compound; space group; method; remark; result
Gd₉Bi₅O₅; P4/n; DFT-r2SCAN; -; "average Bader charge of Gd 1.75 e; average Bader charge of Bi -1.72 e; average Bader charge of O -1.42 e"
YPdPtIn; P-6m2; DFT-r2SCAN; -; density of states at the Fermi level 0.57 per eV per atom
YAu₈In₂; C2/m; DFT-r2SCAN; -; "occupation n_5p per In atom 2.4; E_F-referenced center of mass of the occupied In 5p partial DOS -4.37 eV"
Y₂Fe; I4/mmm; r²SCAN+rVV10; -; "L* 78; color coordinate a* -3; CIELAB b* 8; C* 8"
CuAuF₅; C2/c; r²SCAN+rVV10; -; electron band mass 11.00 m_e
Ca₂MnN₃; P1̄; DFT-HSE06; -; calculated smallest direct gap 1.69 eV
LaZn₁₃; Fm3̄c; DFT-r2SCAN; -; "mean atoms-in-molecules (AIM) basin volume for La 23.7 Å³; mean atoms-in-molecules (AIM) basin volume for Zn 15.0 Å³"
C₄H₈N₁₀O₄; P2₁/c; r²SCAN+rVV10; -; "mean atoms-in-molecules (AIM) basin volume for C 4.5 Å³; mean atoms-in-molecules (AIM) basin volume for H 2.2 Å³; mean atoms-in-molecules (AIM) basin volume for O 15.6 Å³; mean atoms-in-molecules (AIM) basin volume for N 13.4 Å³"
VMnRhIr; Pmmm; DFT-r2SCAN; -; magnetization M 0.5 μB/atom
Mg₂CoGe; P6₃/mmc; DFT-r2SCAN; -; "magnesium electric field gradient (V_zz) -0.09 ×10²¹ V/m²; (V_xx − V_yy)/V_zz at the Mg site 0.00; absolute value of eQV_zz/h at the magnesium nucleus 0.451 MHz; highest pure quadrupole resonance frequency of magnesium 0.135 MHz; cobalt electric field gradient (V_zz) -0.39 ×10²¹ V/m²; (V_xx − V_yy)/V_zz at the Co site 0.00"
Ir₆Sn₂B; Fm3̄m; DFT-r2SCAN; metallic, and in good metals electrons carry most of the heat; "Pugh ratio (K/G) 2.20; longitudinal speed of sound 5.00 km/s; shear wave velocity 2.66 km/s; average sound velocity 2.97 km/s; Debye temperature 362 K; lower limit of lattice thermal conductivity 0.96 W/m-K"
Y₅As₄S; Immm; DFT-r2SCAN; -; "450 nm reflectance 34 %; 550 nm reflectance 33 %; 633 nm reflectance 31 %; 650 nm reflectance 31 %"
K₃BiSc₂Se₆; C2/m; r²SCAN+SOC; -; "SOC-induced valence-band spin splitting 0.00 meV; spin-splitting parameter α of the valence band 0.00 eV Å; conduction-band spin splitting 0.00 meV; conduction-band spin-splitting coefficient α 0.00 eV Å"
Rb3PaTe4; Cmmm; r²SCAN+rVV10; -; formation energy per atom -1.2 eV/atom
ZrIr4Zn2Ga; P4/mmm; DFT-r2SCAN; -; "L* 75; color coordinate a* -3; CIELAB b* -5; C* 6"
Nb₃Ni₃Rh₂; Pmmm; DFT-r2SCAN; -; "450 nm reflectance 63 %; 550 nm reflectance 64 %; 633 nm reflectance 64 %; 650 nm reflectance 64 %"
CaPt₂InGe; P4/nmm; DFT-r2SCAN; -; "ε″ (interband, 0.5 eV) 76; ε″ (interband, 0.75 eV) 47; ε″ (interband, 1 eV) 28; ε″ (interband, 1.25 eV) 19; ε″ (interband, 1.5 eV) 15; ε″ (interband, 2 eV) 12"
SrAu₆Ge₃; R3; DFT-r2SCAN; -; formation energy per atom -0.2 eV/atom
Sr₃SbP; Pnma; r²SCAN+rVV10; -; "Sr–P nearest-neighbor distance 2.96 angstrom; Sr–Sb nearest-neighbor distance 3.31 angstrom"
Tm3B5O12; Pmna; DFT-r2SCAN; -; "B–O nearest-neighbor distance 1.40 angstrom; Tm–O nearest-neighbor distance 2.15 angstrom"
Tl₂PbThSe₄; P2/m; r²SCAN+rVV10 shifted to the HSE06 gap; -; "n(589 nm) at 34° from c 3.40; refractive index at 589 nm for light polarized at 51° to a 3.54; RI at 589 nm (along b) 3.69"
Ni₇As; Fm3̄m; DFT-r2SCAN; -; "net magnetization 0.52 T; spin polarization ratio at the Fermi level -49 %"
Gd₂W₂O₇; I4₁/a; r²SCAN+U; -; "Pugh ratio (K/G) 2.38; longitudinal speed of sound 5.75 km/s; shear wave velocity 2.98 km/s; average sound velocity 3.34 km/s; Debye temperature 425 K; lower limit of lattice thermal conductivity 1.2 W/m-K"
Na₄Tl₃CoO₈; R3̄m; DFT-HSE06; -; bandgap calculated with spin–orbit coupling (SOC) 2.22 eV